Computed values

* C2Cl4N3As (Cmcm, No. 63), lattice fixed to that of C2Cl4N3P: r²SCAN+D3(BJ) hole mass (harmonic mean over directions) 1.748 m_e
* NaSeO4 (P-1, No. 2): DFT (PBEsol) volume 14.4 Å³ per atom
* CaZnGe (P63/mmc, No. 194): hybrid DFT (HSE06) energy of formation -0.56 eV per atom
* Mg4CoPd2Ag (R-3m, No. 166): DFT (r2SCAN) (remark: not the ground state) volume 16.1 Å³ per atom
* ScTlS2O8 (P-3m1, No. 164): DFT (r2SCAN) energy of formation -2.05 eV per atom
* ordered K0.25Cs0.75I (Cmmm, No. 65): SevenNet-0 (machine-learned potential) energy of formation -1.66 eV per atom
* Nb2Ni3Si4 (P-3m1, No. 164): DFT (r2SCAN) energy of formation -0.29 eV per atom
* WMoSSe3 (P21/m): rev-vdW-DF2 hole mass (harmonic mean over directions) 0.941 m_e